Simulation summary

Task: estimate the hybrid DFT (HSE06) result for the point defect Ag_Fe in FeB (Cmcm, orthorhombic) (1 in 12).
Answer: density of states within about 0.4 eV of the Fermi energy 0.205 states/eV per atom, spin polarization ratio near the Fermi energy -26.11 %, net μ_spin per cell 31.82 Bohr magnetons and largest atomic spin magnetic moment 3.109 Bohr magnetons

Q: What does r2SCAN+D3(BJ) give for the point defect Mo_W (next to 6 S) in NbW3S6Se2 (Imm2, orthorhombic) (1 in 6)?
A: The density of states within about 0.4 eV of the Fermi energy is 0.257 states/eV per atom.

Task: estimate the TM result for RuB2 (Pmmn, orthorhombic).
Answer: density of states within about 0.4 eV of the Fermi energy 0.245 states/eV per atom

Task: estimate the DFT (r2SCAN) result for a neutral Pd-on-Bi antisite (5-fold site) in Sr2Pd4GeBi3 (P-4m2) (30-atom cell).
Answer: density of states within about 0.4 eV of the Fermi energy 0.515 states/eV per atom

Q: What does DFT (r2SCAN) give for the point defect Ga_Si (3-fold site) in La2CuSi2 (C2/m, monoclinic) (1 in 12)?
A: The unit-cell parameter a is 11.22 angstrom, the lattice parameter b is 4.290 angstrom, the lattice parameter c is 10.88 angstrom, the average distance from the impurity site to the 3 nearest atoms is 2.487 angstrom and the per-atom volume change ΔV/V0 is 0.765 %.

Q: What does DFT (LDA) give for a film, in (10-10) orientation, of FeB2 (about 10 Å thick, with Co for the outermost Fe)?
A: The work function Φ is 5.1 eV.

Q: What does DFT (PBEsol) give for the neutral point defect Va_N (site 2 of 4) in Sc4InAlN6 (P2/m, monoclinic) (24-atom cell, from the pure elements)?
A: The E_form is 2.7 eV.

Task: estimate the vdW-DF-C09 result for the point defect Sc_Al in tetragonal Pt3Al (P4/mbm, tetragonal) (1 in 8) (remark: doubtful: it includes the strain energy of another functional's geometry).
Answer: substitution energy E_sub -1.5 eV

Q: What does DFT (r2SCAN) give for the point defect In_Pb (site 1 of 2) in Pb3SnO6 (R-3, rhombohedral) (16.7% In)?
A: The calculated maximum bandgap in the neighbourhood of the Fermi energy is 1.188 eV and the calculated HOMO-LUMO gap is 0.000 eV.

Q: What does r2SCAN+D3(BJ) give for Nb substituting for Ta in Ta2Pt3S2Se8 (P-1) (1 in 4)?
A: The substitution energy E_sub is -0.2 eV.

Task: estimate the hybrid DFT (HSE06) result for SrNiO3 (P6_3mc, hexagonal).
Answer: calculated Eg^dir 3.377 eV and hole effective mass (harmonic mean over directions) 2.179 m₀

Task: estimate the DFT (PBEsol) result for a neutral Ru-on-Zr antisite in ZrRuPdGa (I-4m2) (32-atom cell, from the pure elements).
Answer: E_form 2.5 eV

Q: What does SG4 give for Y5CN4 (R-3m)?
A: The density of states within about 0.4 eV of the Fermi energy is 0.258 states/eV per atom.

Q: What does r2SCAN+rVV10 give for the point defect Mn_Ti in TiZnIn2 (P4/mmm, tetragonal) (25% Mn)?
A: The density of states within about 0.4 eV of the Fermi energy is 0.399 states/eV per atom, the spin polarization ratio near the Fermi energy is 14.59 %, the net μ_spin per cell is 4.638 Bohr magnetons and the largest atomic spin magnetic moment is 4.021 Bohr magnetons.

Q: What does DFT (r2SCAN) give for Ti3Co4Ge4 (Immm, orthorhombic)?
A: The average volume per atom is 13 Å^3/atom.

Task: estimate the GAM result for Bi6Se4S2Te3 (Cm, monoclinic).
Answer: hole effective mass (harmonic mean over directions) 0.819 m₀

Q: What does DFT (r2SCAN) give for the neutral point defect Va_Y in Mg5LaY2 (I4/mmm, tetragonal) (40-atom cell) (remark: doubtful: the average over energy may be far from the value at the Fermi level itself, and can even change the other way)?
A: The density of states within about 0.4 eV of the Fermi energy is 0.720 states/eV per atom.

Q: What does PET-OMat-S (machine-learned potential) give for AuGa5Te8 (P-42m, tetragonal)?
A: The bulk elastic modulus is 28 GPa.

Task: estimate the DFT (r2SCAN) result for the (010) surface of RhCu5 (C2/m) (3.6 Å film).
Answer: γ_surf 1.9 J/m²

Q: What does DFT (r2SCAN) give for the neutral point defect Va_Cu (site 3 of 3) in RuCu3Al6 (P3m1, trigonal) (30-atom cell)?
A: The mean outward NN displacement Δr around the defect is -0.034 angstrom and the largest displacement of a host atom is 0.100 angstrom.

Q: What does SevenNet-l3i5 (machine-learned potential) give for SrMnRhGe2 (I-4m2, tetragonal)?
A: The softest optical mode frequency at q = 0 (negative if unstable) is 97.68 cm^-1.

Task: estimate the DFT (r2SCAN) result for Zr4TiPt (Amm2, orthorhombic).
Answer: mass per unit volume 8.263 g/cm3, mean nearest-neighbour (NN) spacing 2.917 angstrom, unit-cell parameter a 3.604 angstrom, lattice parameter b 4.639 angstrom, lattice parameter c 14.61 angstrom and mean bond length at the Ti site for 14-fold coordination 3.185 angstrom

Q: What does hybrid DFT (HSE06) give for K2OsBr6 (I4/m)?
A: The largest atomic spin magnetic moment is 1.636 Bohr magnetons.

Q: What does DFT (r2SCAN) give for NbCo2Cu (Fm-3m)?
A: The enthalpy of formation is 0.0 eV per atom.